crystal  symmetry  case  method  remark  result
monoclinic BaCuSn(010) slab  C2/m, #12  8.7 Å thick layer  optB86b-vdW  -  density of states within about 0.2 eV of the Fermi level 0.467 states/eV per atom
hexagonal zirconium monoxide(10-10) slab  -  7.6 Å thick layer  HSE  -  density of states within about 0.2 eV of the Fermi level 0.368 states/eV per atom
tetragonal DyNi2P2  I4/mmm, #139  -  HSE  -  density of states within about 0.2 eV of the Fermi level 0.210 states/eV per atom; spin polarisation near the Fermi level 2.97 %; largest spin moment on one atom 5.033 μB
rhombohedral V2AlN(11-20) slab  R-3m, #166  8.6 Å thick layer  HSE  -  density of states within about 0.2 eV of the Fermi level 0.494 states/eV per atom
CuGa2Te4  -  (101) film, about 10 Å thick (on the ordered crystal's own axes), with Se for the outermost Te  r²SCAN  -  density of states within about 0.2 eV of the Fermi level 0.621 states/eV per atom
tetragonal Ca2YAg(110) slab  P4mm, #99  7.7 Å thick layer  GGA-PBEsol  doubtful  density of states within about 0.2 eV of the Fermi level 1.229 states/eV per atom
LaRh2  P63/mmc  (10-10) surface, 13.9 Å film  GGA-PBEsol  -  density of states within about 0.2 eV of the Fermi level 0.901 states/eV per atom
TiMnAl2  P4/mmm  (110) surface, 7.8 Å film  GGA-PBEsol  doubtful  density of states within about 0.2 eV of the Fermi level 0.831 states/eV per atom; spin polarisation near the Fermi level -5.06 %; largest spin moment on one atom 2.805 μB
hexagonal Mn5Ir(10-10) slab  P-62m, #189  11.3 Å thick layer  r²SCAN  -  density of states within about 0.2 eV of the Fermi level 1.114 states/eV per atom
Ca4LaSe5  -  (001) film, about 15 Å thick ({100} on the underlying cubic axes), with Sr for the outermost Ca  PBEsol+D3(BJ)  -  density of states within about 0.2 eV of the Fermi level 0.160 states/eV per atom
tetragonal MgScNi(101) slab  P4/mmm, #123  9.1 Å thick layer  HSEsol  -  density of states within about 0.2 eV of the Fermi level 0.542 states/eV per atom
Ca5Pt2  C2/c  (001) surface, 3.7 Å film  r²SCAN  -  density of states within about 0.2 eV of the Fermi level 0.444 states/eV per atom